Calculated properties

Formula & Case & Method & Remark & Result \\
\hline
unsupported 8-cation-layer (011) slab cleaved from ferroelectric o-ZrO2 (Pca21) & in-plane lattice biaxially strained by -3%, c is the polar axis, negative face decorated with H⁺ and positive face with OH⁻, each at 1 per 36 Å² & r²SCAN+rVV10 & not checked against measurements; it may have no barrier to the lower form; only metastable & mean bond length of O bound to 3 cations (at the polarization's negative face) 2.13 Å; mean Bader charge of O bound to 3 cations (at the polarization's negative face) -1.32 e; mean bond length of OH bound to 2 cations (at the polarization's negative face) 2.26 Å; mean Bader charge of OH bound to 2 cations (at the polarization's negative face) -0.72 e \\
slab model of the tetragonal Hf0.5Zr0.5O2 (101) surface (P42/nmc, free-standing, 5 cation layers) & Miller indices referred to a 3.6 × 3.6 × 5.2 Å cell, alternating Hf and Zr planes, 3 HCl adsorbed per 45 Å² cell on each surface & r²SCAN+rVV10 & not checked against measurements; it may have no barrier to the lower form; sensitive to the arrangement of H; only metastable & mean bond length of O bound to 3 cations (at the face with the higher vacuum level) 2.07 Å; mean Bader charge of O bound to 3 cations (at the face with the higher vacuum level) -1.30 e; mean bond length of O bound to 4 cations (at the face with the higher vacuum level) 2.23 Å; mean Bader charge of O bound to 4 cations (at the face with the higher vacuum level) -1.34 e; mean bond length of OH bound to 3 cations (at the face with the higher vacuum level) 2.27 Å; mean Bader charge of OH bound to 3 cations (at the face with the higher vacuum level) -0.70 e \\
free-standing HfO2 slab (parent phase: non-polar orthorhombic Pbcn, orientation: (110), cation layers: 4) & indices for (a, b, c) = (4.9, 5.7, 5.2) Å, 3 H2O(ads) per 39 Å² on each side & r²SCAN+rVV10 & not checked against measurements & mean bond length of O bound to 3 cations (at the surface) 2.09 Å; mean Bader charge of O bound to 3 cations (at the surface) -1.33 e; mean bond length of OH bound to 1 cation (at the surface) 2.00 Å; mean Bader charge of OH bound to 1 cation (at the surface) -0.66 e; mean bond length of OH bound to 2 cations (at the surface) 2.13 Å; mean Bader charge of OH bound to 2 cations (at the surface) -0.69 e \\